DFT results

Task: estimate the HSE06 result for a Cr₄CoNiS₈(1 0 0) slab in F4̄3m, cubic (terminated by Ni over Cr₂S₄, from the bulk band edges).
Answer: ionization potential (IP) 6.33 eV

Q: What does r2SCAN give for a β-Zr₂O₉P₂(2 0 1) slab (terminated by O (out of ZrO) over 2 O, OP, Zr (out of ZrO) and O, from the bulk band edges)?
A: The ionization potential (IP) is 8.58 eV.

Task: estimate the r2SCAN result for a Ti₂Ca₃O₇(0 0 1) slab in I4/mmm, tetragonal (terminated by O over Ca, from the bulk band edges).
Answer: ionization potential (IP) 4.81 eV

Task: estimate the HSE06 result for an AgCsBr₂(0 1 0) slab in Cmcm, orthorhombic (terminated by Br over Cs, from the bulk band edges).
Answer: ionization potential (IP) 5.47 eV

Task: estimate the r²SCAN+rVV10 result for an ordered SnTe₀.₅Se₁.₅(2 0 1̄) slab in Pm, monoclinic (terminated by Se over Te, from the bulk band edges).
Answer: ionization potential (IP) 5.39 eV

Q: What does HSE06 give for a GeBr₂F₁₀(0 0 1) slab in P2₁/c, monoclinic (terminated by a half layer of F over a half layer of F, Br, F, F, a half layer of F, F, Ge, F, a half layer of F and F, from the bulk band edges)?
A: The ionization potential (IP) is 9.62 eV.

Task: estimate the HSE06 result for an ordered In₀.₅Al₀.₅Sb(011̄8) slab in R3m, rhombohedral (terminated by InAlSb₂ over InAlSb₂, from the bulk band edges).
Answer: ionization potential (IP) 4.92 eV

Task: estimate the r²SCAN+rVV10 result for an AlCs₃P₂(1 0 1̄) slab in P2₁/c, monoclinic (terminated by Cs over Cs and 2 Cs, from the bulk band edges).
Answer: ionization potential (IP) 1.84 eV

Q: What does r²SCAN+rVV10 give for the (001) surface of stannite Cu2HgSiTe4 in I-42m (ending in half a plane of Cu over 2 Te, from the bulk band edges)?
A: The ionization potential (IP) is 4.55 eV.

Task: estimate the HSE06 result for a BeZn₃S₄(1 1 0) slab in P4̄3m, cubic (terminated by S over 2 Zn, from the bulk band edges).
Answer: ionization potential (IP) 6.77 eV

Q: What does r²SCAN+rVV10 give for a β-GaS(0001) slab (terminated by S over Ga, from the bulk band edges)?
A: The ionization potential (IP) is 5.81 eV.
Measurements on GaS (P63/mmc) find an ionisation energy of 6.5 eV.

Q: What does r²SCAN+rVV10 give for the (100) surface of C8H12CoN2O4S in Pmc21 (ending in H over N, from the bulk band edges)?
A: The ionization potential (IP) is 5.25 eV.

Q: What does HSE06 give for an AgBS₂(0 1 0) slab in C2/c, monoclinic (terminated by 2 S over Ag, from the bulk band edges)?
A: The ionization potential (IP) is 5.94 eV.

Q: What does HSE06 give for the (010) surface of Mg3TeSe2 in Cc (ending in MgTeSe over Mg, from the bulk band edges)?
A: The ionization potential (IP) is 6.60 eV.

Task: estimate the r2SCAN result for a ZrP₂S₆(1 0 0) slab in P4₂/m, tetragonal (terminated by P over 2 S, from the bulk band edges).
Answer: ionization potential (IP) 6.31 eV

Q: What does HSE06 give for a DyP₅(0 1 0) slab in P2₁/m, monoclinic (terminated by DyP over P, from the bulk band edges) (remark: 4f levels left out)?
A: The ionization potential (IP) is 4.66 eV.